DFT results

compound & case & method & remark & shortest d(Hf–Hf) [angstrom] & minimum Hf–Si interatomic distance [angstrom] & shortest d(Si–Si) [angstrom] \\
\hline
structurally amorphous HfSi & liquid-quenched & PBEsol & a learned potential made the glass & 2.76 & 2.49 & 2.24 \\